First-principles data

β-Si3N4, N antisite on the Si site (N_Si), most stable configuration of each charge state
functional: DD-r2SCAN
remark: not checked against measurements
acceptor ionization energy (0/1-): 2.88 eV
pressure coefficient of ε(0/-1) − E_V: 47 meV/GPa
linear pressure coefficient of E_CBM − ε(0/-1): -33 meV/GPa

diamond cubic Si (Fd-3m), interstitial B, in its lowest form at each charge
functional: DD-r2SCAN
charge-state transition level (1+/1-) referenced to the VBM: 0.84 eV
pressure coefficient of ε(+1/-1) − E_V: 14 meV/GPa
linear pressure coefficient of E_CBM − ε(+1/-1): -31 meV/GPa

interstitial Co inside the layer in free-standing monolayer 2H-MoTe2
functional: r2SCAN+rVV10
remark: such values missed their lab check
charge-state transition level (2+/1+) referenced to the VBM: -0.58 eV
charge-state transition level (2+/1+) under the CBM: 1.76 eV
position of the +2/+1 defect transition level relative to E_vac: -5.66 eV
charge-state transition level (1+/0) referenced to the VBM: 0.15 eV
donor ionization energy (1+/0): 1.03 eV
position of the +1/0 defect transition level relative to E_vac: -4.93 eV

adatom of Au on free-standing monolayer MoS2 (2H) under 2% biaxial compression
functional: r2SCAN+rVV10
remark: such values missed their lab check
charge-state transition level (1+/0) referenced to the VBM: 0.35 eV
donor ionization energy (1+/0): 1.68 eV
position of the +1/0 defect transition level relative to E_vac: -5.75 eV
acceptor ionization energy (0/1-): 1.84 eV
charge-state transition level (0/1-) under the CBM: 0.19 eV
position of the 0/-1 defect transition level relative to E_vac: -4.27 eV

monoclinic Hf1 O4 Zr1 (#4), Ge at the Zr position (Ge_Zr), atomically ordered alloy
functional: r2SCAN with HSE06 band edges + a polaron self-interaction correction
remark: a charge may not be stable; the host's gap may be too narrow; the carriers probably lie mostly on the host's atoms
charge-state transition level (1+/0) referenced to the VBM: 0.86 eV
donor ionization energy (1+/0): 4.85 eV

monoclinic B4 C1 (#8), Ge at the C position (Ge_C), at the 2a Wyckoff position with 6 B nearest neighbours, average distance 1.74 Å
functional: DD-RSH-CAM
remark: a charge may not be stable
charge-state transition level (0/2-) referenced to the VBM: 3.91 eV
charge-state transition level (0/2-) under the CBM: 0.10 eV

C on Se's site in free-standing monolayer WSe2 (2H) under 2% biaxial tension
functional: rev-vdW-DF2
remark: such values missed their lab check
acceptor ionization energy (0/1-): 1.16 eV
charge-state transition level (0/1-) under the CBM: 0.21 eV
position of the 0/-1 defect transition level relative to E_vac: -4.25 eV

monoclinic HfO2 (#14), H–F complex (H_i–F_O), at the O site with 3 Hf neighbors (average distance 2.08 Å), spin moment 0 μB in the +2 charge state and 1 μB in the +1 charge state
functional: HSE06
remark: one charge is never the lowest (negative U); the pair isn't bound at some charges
charge-state transition level (2+/1+) referenced to the VBM: 5.32 eV
charge-state transition level (2+/1+) under the CBM: 0.40 eV

wurtzite AlN, N–Si complex (N_i–Si_Al), most stable configuration of each charge state
functional: r2SCAN
remark: not checked against measurements
charge-state transition level (1+/0) referenced to the VBM: 1.19 eV
pressure coefficient of ε(+1/0) − E_V: -3 meV/GPa
linear pressure coefficient of E_CBM − ε(+1/0): 45 meV/GPa

monoclinic Al7 N8 Sc1 (#8), Si at an interstitial site (Si_i), atomically ordered alloy
functional: DD-RSH-CAM
remark: a lower state may be missing; the guest may have taken a host atom's site; a charge may not be stable; this method missed its lab check
charge-state transition level (4+/3+) referenced to the VBM: 3.01 eV
charge-state transition level (4+/3+) under the CBM: 3.00 eV
charge-state transition level (3+/2+) referenced to the VBM: 3.08 eV
charge-state transition level (3+/2+) under the CBM: 2.93 eV

3C-SiC (#216), Ta at an interstitial site (Ta_i)
functional: G0W0 from r2SCAN + r2SCAN relaxation energies
remark: a lower state may be missing; spin-orbit coupling matters here, and is left out; less sure for a partly filled d or f shell; an unsure finite-size correction; a charge may not be stable; not converged with the cell's size; not checked against measurements
charge-state transition level (5+/4+) referenced to the VBM: 0.32 eV
charge-state transition level (4+/3+) referenced to the VBM: 0.45 eV

tetragonal O4 Sn1 Zn2 (#91), Cl at an interstitial site (Cl_i)
functional: HSE06
remark: a lower state may be missing; the host's gap may be too narrow; this method missed its lab check
charge-state transition level (1+/1-) referenced to the VBM: 2.81 eV
charge-state transition level (1+/1-) under the CBM: 0.52 eV

zinc-blende SiGe, Ge vacancy defect (Vac_Ge), ordered compound, not a random alloy, M_tot(q = 0) = 0 μB, M_tot(q = -1) = 1 μB
functional: DD-r2SCAN
remark: the same atoms are lower as another defect; the spin is unsure
acceptor ionization energy (0/1-): 0.48 eV
charge-state transition level (0/1-) under the CBM: 0.62 eV

B4 ZnO, As at the Zn position (As_Zn)
functional: DD-RSH-CAM
remark: the host's gap may be too wide
charge-state transition level (3+/1+) referenced to the VBM: 2.99 eV
charge-state transition level (3+/1+) under the CBM: 0.95 eV

tetragonal SnO, Cr at an interstitial site (Cr_i)
functional: r2SCAN+rVV10 with HSE06 band edges
remark: an unsure finite-size correction; a lower state may be missing; less sure for a partly filled d or f shell; this method missed its lab check
charge-state transition level (1+/0) referenced to the VBM: 0.27 eV
donor ionization energy (1+/0): 0.00 eV

monoclinic Al3 N4 Y1 (#8), Cu at the Al position (Cu_Al), chemically ordered alloy, 2a site, 4 N neighbors, mean bond length 1.96 Å
functional: DD-RSH-CAM
remark: less sure for a partly filled d or f shell; the carriers may be the host's own; a charge may not be stable; this method missed its lab check
charge-state transition level (4+/3+) referenced to the VBM: 0.53 eV
charge-state transition level (4+/3+) under the CBM: 3.74 eV

monoclinic ZrO2, Co at the Zr position (Co_Zr)
functional: r2SCAN with HSE06 band edges
remark: less sure for a partly filled d or f shell; a charge may not be stable; the carriers may be the host's own; the host's gap may be too narrow; this method missed its lab check
charge-state transition level (3+/2+) referenced to the VBM: 0.30 eV
charge-state transition level (3+/2+) under the CBM: 4.91 eV

H-for-S substitution in a freestanding 2H-phase WS2 monolayer
functional: rev-vdW-DF2
remark: such values missed their lab check
charge-state transition level (1+/0) referenced to the VBM: 0.50 eV
donor ionization energy (1+/0): 1.36 eV
position of the +1/0 defect transition level relative to E_vac: -5.43 eV
acceptor ionization energy (0/1-): 1.63 eV
charge-state transition level (0/1-) under the CBM: 0.23 eV
position of the 0/-1 defect transition level relative to E_vac: -4.30 eV

substitutional Be on the B site (Be_B) in freestanding monolayer h-BN
functional: r2SCAN+rVV10 + SOC
remark: depends on the cell's size; such values missed their lab check
charge-state transition level (1+/0) referenced to the VBM: -0.45 eV
position of the +1/0 defect transition level relative to E_vac: -6.49 eV

N on Si's site in free-standing monolayer WSi2N4
functional: dielectric-dependent range-separated hybrid r2SCAN
remark: such values missed their lab check
acceptor ionization energy (0/1-): 1.23 eV
charge-state transition level (0/1-) under the CBM: 2.03 eV
position of the 0/-1 defect transition level relative to E_vac: -4.56 eV

zinc-blende CdS (#216), Mo at an interstitial site (Mo_i)
functional: HSE06
remark: a lower state may be missing; less sure for a partly filled d or f shell; this method missed its lab check
charge-state transition level (3+/2+) referenced to the VBM: 1.06 eV
charge-state transition level (3+/2+) under the CBM: 1.05 eV
charge-state transition level (2+/1+) referenced to the VBM: 1.40 eV
charge-state transition level (2+/1+) under the CBM: 0.70 eV

extra gallium atom in CH2-bridged organosilicate glass (SiCOH) with a CH2 bridge fraction of 0.25, energetically preferred site of each cell, arithmetic mean over cells
functional: PBEsol on r2SCAN geometries
remark: not checked against measurements; the glass is a bond-switching model
charge-state transition level (1+/0) referenced to the VBM: 3.57 eV

N_Se in free-standing puckered monolayer SnSe
functional: r2SCAN+rVV10
remark: such values missed their lab check
charge-state transition level (1+/1-) referenced to the VBM: 0.19 eV
charge-state transition level (1+/1-) under the CBM: 1.20 eV
position of the +1/-1 defect transition level relative to E_vac: -4.46 eV

substitutional nitrogen impurity (N_O) in amorphous InGaZnO4 prepared by melt quenching at 3 K/ps, O site originally coordinated by Ga (1.87 Å), Zn (2.06 Å) and In (2.12 Å)
functional: HSE06
remark: a learned potential made the glass; not checked against measurements, and a related check on crystals missed; one site in one model
charge-state transition level (1+/1-) referenced to the VBM: 1.42 eV